Calculated properties

We ran LAK on r2SCAN geometries on an O atom (bonded to 2 In and 1 Zn; 3.35 Å from the defect) at an O vacancy holding two H (charge +2; as one H on metal and a hydroxyl; the missing O was bonded to 3 In and 1 Zn; nearest metals In at 2.1 Å, In at 2.1 Å, In at 2.6 Å, Zn at 2.7 Å and In at 3.6 Å) in In-Ga-Zn oxide (amorphous, 5:1:3 metal atomic ratio) (remark: such values missed their lab check; a learned potential made the glass; includes a lasting rearrangement of the glass) and found that its nuclear quadrupole coupling constant C_Q of ¹⁷O is 4.79 MHz.
When the reaction Ti(cyclo[CCHCHCHCH])(N(CH3)2)3* → Ti(N(CH3)2)3* + cyclo[CCHCHCHCH]* on Si-terminated C54-TiSi2(111) is calculated with RPBE//rev-vdW-DF2 (remark: the surface itself rearranges; DFT didn't follow the whole path), the barrier height from the adsorbed reactant to the transition state is 1.11 eV.
We ran scalar-relativistic LDA on the isolated neutral N–Sr diatomic system (classical trajectories on the repulsive branch of the lowest potential curve found, at the stated c.m. energy) (remark: not checked against measurements) and found that its diffusion cross-section Q⁽¹⁾ at E = 100 eV is 2.54 Å², its diffusion cross-section Q⁽¹⁾ at E = 300 eV is 1.52 Å², its diffusion cross-section Q⁽¹⁾ at E = 1000 eV is 0.711 Å² and its diffusion cross-section Q⁽¹⁾ at E = 3000 eV is 0.312 Å².
When the gas-phase dissociation CF3C≡CF → CF3 + C2F (parent molecule: tetrafluoropropyne) is calculated with ωB97M-V//ωB97X-D3(BJ) (remark: not checked against measurements), the BDE at 0 K is 5.36 eV.
We ran DD-r2SCAN on a nearest-neighbor C_Si–Oᵢ pair in 4H-carborundum (charge-state-specific ground-state geometry) (remark: not checked against measurements) and found that its relaxation volume in charge state 0 is -0.7 Å³, its dE_f/dε for biaxial strain in the (001) plane, tension positive, q = 0 is 219 meV/%, its lowest slope of formation energy vs. tensile strain among defect orientations, uniaxial stress along [100], charge 0 is 62 meV/% and its strain derivative of the defect formation energy for uniaxial stress along [100] (tensile strain positive), charge state 0, maximum over defect orientations is 123 meV/%.
We ran binary-encounter-Bethe (BEB) theory on Hartree-Fock orbitals with an ωB97M-V threshold on gaseous WH2F2 (name: difluorodihydridotungsten) (remark: not checked against measurements; Hartree-Fock's electronic state may differ from DFT's; a ground state's spin is unsure) and found that its Maxwellian-averaged ionization rate coefficient at an electron temperature of 2 eV is 1.3e-16 m³/s, its Maxwellian-averaged ionization rate coefficient at an electron temperature of 3 eV is 1e-15 m³/s, its Maxwellian-averaged ionization rate coefficient at an electron temperature of 5 eV is 7.2e-15 m³/s and its Maxwellian-averaged ionization rate coefficient at an electron temperature of 10 eV is 4.1e-14 m³/s.
When tricarbonyl(trimethylenemethane)ruthenium adsorbed on a full inhibitor layer of butyltrihydroxysilane (bound by Si(nBu)(OH)3 + H* → SiC4H11O2* + H2O; 2.8 per nm²), less one molecule per cell, on a-SiO₂ slab with 4.1 surface OH per nm² (1.45 nm² of surface per supercell) is calculated with optB88-vdW//r2SCAN+rVV10 (remark: not checked against measurements; one patch of a glass that a learned potential made; the slab has a lower form), the adsorption energy of the intact molecule, negative when bound is -0.91 eV.
When tetragonal (P42/nmc) ZrO₂:Zn with Zn at a cation-site fraction of 9.38% and compensating V_O at an O-site fraction of 4.69% (stress-free, Zr₂₉Zn₃O₆₁ SQS supercell, one configuration) is calculated with r2SCAN (remark: not checked against measurements; the tetragonal cell is distorted, and is tetragonal only on average), the pseudocubic short-axis length is 5.111 Å, the intermediate pseudocubic lattice parameter is 5.129 Å and the longest cell edge in the pseudocubic setting is 5.150 Å.
We ran LC-ωPBE-D3(BJ)/SMD//B3LYP-D4 with no outer waters on the aqueous conversion of [Cu(C2O4)(H2O)]⁻ (distorted T-shaped, singlet, ligand bound by 2 carboxyl O) to [Cu(C2O4)(H2O)2]⁻ (T-shaped, singlet, ligand bound by 1 carboxyl O) (balanced by liquid water; ligand, in any protonation state: oxalate) (remark: not checked against measurements) and found that its standard free energy change ΔG° at 25 °C is 26.3 kJ mol⁻¹.
We ran r2SCAN ΔSCF on HSE06 geometries on the mean line of the regular O atoms inside the amorphous SiO2 on the channel's upper face in a stack of HfO2/SiO2 on Si0.75Ge0.25(001) strained to Si (remark: one small model of the interface; the alloy is an ordered stand-in) and found that its O 1s core-level binding energy with respect to the valence band maximum of Si₀.₇₅Ge₀.₂₅, calibrated against one experimental line is 532.53 eV.
When an O atom (bonded to 2 In and 1 Zn at 1.90 to 2.11 Å) in a-InGaZnO₄ (low density, 4.75 g/cc) (defect-free, melt-quenched sample 1) is calculated with HSE06 on r2SCAN geometries (remark: such values missed their lab check; a learned potential made the glass), the nuclear quadrupole coupling constant C_Q of ¹⁷O is 5.61 MHz.
When the etch step (*Ge)Si(OH)3 + H2O(g) → *GeH + Si(OH)4(g) (H2O breaking the last Si-Ge back bond; once the site has reacted with 2 H2O) on Si0.5Ge0.5(100)-(2×1), with one H on each dimer atom (at the Si that starts bonded to O at 1.63, O at 1.64, O at 1.64 and Ge at 2.39 Å, whose 2.39 Å bond breaks, 1.22 nm² cell) is calculated with rev-vdW-DF2//r2SCAN+rVV10 (remark: not checked against measurements; may include the relief of strain in an etched pit; one random arrangement of the alloy), the overall reaction energy (isolated reactants to isolated products) is -0.72 eV, the relative energy of the adsorbed product state (separated reactants = 0) is -1.10 eV and the desorption energy of the gas-phase product is 0.39 eV.
When Ti(C₅H₅)₂Cl₂ in the solid state (hypothetical molecular crystal built by substitution into the Zr analogue's structure, P1̄, 4 f.u. per primitive cell) is calculated with rev-vdW-DF2, the calculated density is 1.669 g/cm3 and the wavenumber of the lowest-lying optical phonon at the Brillouin zone center is 22 cm⁻¹.
We ran ωB97M-V/SMD//B3LYP-D4 on the Si(NH₂)F₂-N(SiH₃)₂ + H2O reaction in aqueous solution (Si–N cleavage, silicon nitride cluster model) (3 additional explicit water molecules, pure water, associative mechanism) (remark: this method missed its lab check; the change with temperature is unreliable; probably overstates the barrier, as another protonated group would leave first; ωB97M-V's Si-N barriers are far below those from measured etch rates) and found that its largest free energy barrier at 80 °C measured from the reactants or any preceding minimum is 53.6 kJ mol⁻¹, its decadic logarithm of the Eyring–Polanyi rate per bond in s⁻¹ at 80 °C in neat water is 4.9, its largest free energy barrier at 160 °C measured from the reactants or any preceding minimum is 58.0 kJ mol⁻¹ and its decadic logarithm of the Eyring–Polanyi rate per bond in s⁻¹ at 160 °C in neat water is 6.0.
When one Na atom on free-standing monolayer 1H-MoS2 with one S vacancy in the upper face is calculated with rev-vdW-DF2 on r2SCAN+rVV10 geometries (remark: the same calculation in r2SCAN+rVV10 missed its lab check), the binding energy at the most stable site, relative to the free atom (positive = bound) is 2.19 eV, the transition-state energy relative to the isolated atom, for passage through the sheet is 5.31 eV, the energy of the lowest-energy site referenced to the adatom on the pristine sheet is -1.01 eV and the ETS for penetration vs. adatom on the pristine sheet is 6.50 eV.
We ran transition-state theory on r2SCAN+rVV10 on the reaction O-H* + HfCp(NMe2)3 → O-Hf(C5H5)(NMe2)2* + HNMe2 (HfCp(NMe2)3 = (cyclopentadienyl)tris(dimethylamido)hafnium) at a full inhibitor layer of acetylacetone (enol) (bound by Hacac + OH* → C5H7O2* + H2O; 3.3 per nm²) on a-HfO₂ slab with 6.7 surface OH per nm² (1.19 nm² surface unit cell, gas-phase pressure of 10 Pa) (remark: not checked against measurements; a higher saddle may lie on the way; a surface atom is drawn up, over an unknown barrier; an unconfirmed saddle; one patch of a glass that a learned potential made; with estimated vibrations) and found that its log10(net TOF / s⁻¹) at 150 °C, without competing reactions is -27.4, its log10(net TOF / s⁻¹) at 250 °C, without competing reactions is -23.5 and its log10(net TOF / s⁻¹) at 350 °C, without competing reactions is -20.9.
We ran harmonic transition-state theory on RPBE//rev-vdW-DF2 on the reaction Ti(N(CH3)2)2(NH)* → Ti(N(CH3)2)(NH)* + N(CH3)2* on N/Ti-terminated TiN(100) and found that its log10(kf/s⁻¹) at 200 °C is -6.6, its log10(kf/s⁻¹) at 300 °C is -3.2, its log10(kf/s⁻¹) at 400 °C is -0.8 and its base-10 logarithm of the per-site reverse rate constant in s⁻¹ at 300 °C and unit coverages is 5.0.
We ran r2SCAN-D4//ωB97X-D3(BJ) on gaseous SiFI2 (name: fluorodiiodosilyl radical) and found that its adiabatic ionization energy is 7.66 eV.
We ran HSE06 on r2SCAN geometries on the 3C polytype of SiC (F-43m) in which bismuth substitutes for 1.56% of the silicon atoms (7.6×10²⁰ dopants per cm³) (neutral dopants in a periodic supercell, undoped r2SCAN lattice parameters, without SOC) (remark: this method missed its lab check) and found that its calculated doping-induced band gap change between the host-like band edges is -0.020 eV.
When interstitial F next to interstitial F in wurtzite GaN in P63mc (charge -1, spin 1/2, about Cs symmetry, nucleus: Ga with 4 N at 1.90 to 1.97 Å, 1.9 Å from the atom with the most spin, mean of 2 alike) is calculated with PBEsol on HSE06 geometries (remark: the sign means little, as η is near 1), the ⁶⁹Ga quadrupole coupling constant is 19.6 MHz.
When wurtzite Al0.67Sc0.33N with Zn on 12.5% of the cation sites and compensating vacancies on 4.17% of the N sites (stress-free, one quasi-random Al26Sc16Zn6N46 cell, single domain) is calculated with r2SCAN (remark: not checked against measurements), the e33 piezoelectric coefficient is 2.45 C/m2, the e31 piezoelectric coefficient is -0.56 C/m2, the e15 piezoelectric coefficient is -0.23 C/m2 and the piezoelectric modulus e31,f of a laterally clamped film is -2.13 C/m2.
We ran RPBE on a single ruthenium adatom on Cu(111) whose surface layer is a quarter Ir (remark: the same calculation in r2SCAN+rVV10 missed its lab check on metal adatoms; the added element's arrangement is assumed) and found that its adsorption energy relative to the free atom (negative = bound) is -3.498 eV.
We ran optB88-vdW//rev-vdW-DF2 on NH₃* + F* → NH₂* + HF* on the Si-terminated (101̄1) surface of hexagonal MoSi₂ (remark: the same calculation in rev-vdW-DF2 missed its lab check) and found that its activation energy Ea (reference: reactants adsorbed separately) is 1.25 eV.
We ran r2SCAN+rVV10 on one Nb atom on free-standing monolayer h-BN with a six-atom hole (one ring) whose 6 rim atoms each carry one H (remark: not checked against measurements) and found that its activation energy for penetration of the sheet from the site where it lands is 0.35 eV and its cross-layer diffusion barrier from the global-minimum site is 0.51 eV.